Calculated properties

The reaction [C4H12NSi]* + RuCpEt(CO)2 → [C4H12NSi]Ru(C5H5)Et(CO)* + CO (RuCpEt(CO)2 = dicarbonyl(cyclopentadienyl)(ethyl)ruthenium) at a full inhibitor layer of bis(dimethylamino)dimethylsilane (bound by SiMe2(NMe2)2 + H* → SiC4H12N* + C2H7N; 2.1 per nm²) on a-SiO2 (4.1 OH/nm²) (1.45 nm² slab cell, gas phase at 10 Pa) was studied in transition-state theory on HSE06-D3(BJ)//r²SCAN+rVV10 (remark: not checked against measurements; from a constrained structure, not a true saddle; one patch of a glass that a learned potential made; the slab has a lower form; with estimated vibrations), where its log10 of the rate constant of the reaction from the adsorbed state in s⁻¹ (250 °C) equals -12.9.
Within transition-state theory on optB88-vdW//r²SCAN+rVV10, the reaction Co(C5H5)* + H2 → CoH(C5H5)* + H* (with that H on an atom that held the fragment) on a-Al2O3/O-Co(C5H5)* with 7.2 OH nm⁻², formed via O-H* + CoCp2 → O-Co(C5H5)* + CpH (1.11 nm² slab cell, gas phase at 10 Pa) (remark: not checked against measurements; includes a rearrangement of the surface; one patch of a glass that a learned potential made; the precursor's own reaction is doubtful; the reference surface isn't in its lowest form; the slab has a lower form; with estimated vibrations) is found to have a log10 of the rate constant of the reaction from the adsorbed state in s⁻¹ (250 °C) of 8.8.
The reaction Ru(tmm)(CO)3 → Ru(CO)3* + tmm* (Ru(tmm)(CO)3 = tricarbonyl(trimethylenemethane)ruthenium) on Ru(0001) surface with a full monolayer of hydrogen adsorbed at fcc sites (1.01 nm² slab cell, gas phase at 10 Pa) was studied in transition-state theory on rev-vdW-DF2//r²SCAN+rVV10 (remark: this method missed its lab check on sticking probabilities; another reaction may be faster; the saddle may be that of another motion; with estimated vibrations), where its log10 of the rate constant of the reaction from the adsorbed state in s⁻¹ (250 °C) equals -3.6.
The reaction [C4H10O3Si]H* + HfCl4 → [C4H10O3Si]HfCl3* + HCl at a full inhibitor layer of butyltrihydroxysilane (bound by Si(nBu)(OH)3 + NH2* → SiC4H11O3* + NH3; 3.4 per nm²) on a-Si3N4 slab terminated by NH2 (4.3 nm⁻²) and NH (4.3 nm⁻²) (1.16 nm² slab cell, gas phase at 10 Pa) was studied in transition-state theory on optB88-vdW//r²SCAN+rVV10 (remark: not checked against measurements; from a constrained structure, not a true saddle; its edge-sharing tetrahedra may be unusually reactive; one patch of a glass that a learned potential made; the slab has a lower form; the top may be a constrained point on the way into the layer; with estimated vibrations), where its log10 of the rate constant of the reaction from the adsorbed state in s⁻¹ (250 °C) equals 8.3.